Computed values

crystal  space group  theory  average volume per atom [Å³ per atom]
V₃TaHf₂O₁₄  R-3, No. 148  r²SCAN+U  17.8
Sc₁₆Ni₄CsGe₄Te₁₆  P-6m2, No. 187  r²SCAN+rVV10  27.7